DFT results

Fe₈Co₂Si (100) surface (C2/m), 20.6-Å-thick slab by DFT-PBEsol => work function 4.55 eV
Zr₂AuGe₂ (100) surface (P4/mbm), 3.4-Å-thick slab by rev-vdW-DF2 => work function 4.77 eV
ScBiSe (110) surface (P4/nmm), 10.8-Å-thick slab by DFT-PBEsol => work function 3.70 eV
Mg₆PtAg₂ (10-10) surface (P-3m1), 16.2-Å-thick slab by DFT-PBEsol (remark: doubtful: the cells may differ in a second way, such as a distortion that only some of them made, so their differences needn't come from the stated change) => work function 3.69 eV